DFT results

Li2PrTbO2Se2 (P4mm) / r2SCAN meta-GGA / hole eff. mass (ab plane) 0.63 m₀ / hole effective mass along [001] 1.6 m₀
Ca2Sn2Se5 (calcium tin selenide) (Cmc21, no. 36) / r²SCAN+rVV10 / hole mass along the a-axis 0.65 m₀ / m_h* along b 0.96 m₀ / hole effective mass along [001] 1.2 m₀
K2NaPu3O12 (potassium sodium plutonium oxide) (R-3m, no. 166) / r2SCAN meta-GGA / hole eff. mass (ab plane) 4.6 m₀ / hole effective mass along [001] 2.8 m₀
Tl2MnSnTe4 (thallium manganese tin telluride) (I-42m, no. 121) / r²SCAN+rVV10 / hole eff. mass (ab plane) 0.39 m₀ / hole effective mass along [001] 2.0 m₀
NaCu2CmF8 (I422, no. 97) / r2SCAN meta-GGA / hole eff. mass (ab plane) 30 m₀ / hole effective mass along [001] 21 m₀
NaAc2TaS6 (sodium actinium tantalum sulfide) (R-3, no. 148) / r²SCAN+rVV10 / hole eff. mass (ab plane) 0.81 m₀ / hole effective mass along [001] 0.33 m₀
HoAlO3 (holmium aluminum oxide) (Pnma, no. 62) / r2SCAN meta-GGA / m_h* along b 1.8 m₀ / hole mass along the a-axis 2.0 m₀ / hole effective mass along [001] 3.6 m₀
C10H14Cu2N4O8 (P-1, no. 2) / r²SCAN+rVV10 / hole effective mass along [011] 5.8 m₀